{"compound": "short-circuited RuO₂(101)/wz-ZnO(0001)/RuO₂(101) heterostructure with each electrode terminated by its O plane", "system": "8 cation planes thick, rutile RuO2 strained to fit the film, abrupt single-domain model", "method": "PBEsol with a finer k-mesh on r2SCAN+rVV10 geometries", "remark": "the same calculation in r2SCAN+rVV10 missed its lab check; carriers spilled into the film in r2SCAN+rVV10, so barriers and fields reflect a pinned band edge, not the interface; includes any change in the interface's bonding", "n-type Schottky barrier for P away from the electrode relative to P toward it [eV]": 1.07}
{"compound": "Zn,O-codoped wurtzite AlN with 4.17% of the cation sites occupied by Zn and 4.17% of the anion sites by O", "system": "σ = 0, monodomain, single SQS configuration, Al₄₆Zn₂N₄₆O₂", "method": "r2SCAN", "remark": "not checked against measurements", "C11 [GPa]": 393, "C12 [GPa]": 135, "C13 [GPa]": 105, "C33 [GPa]": 377, "C44 [GPa]": 118}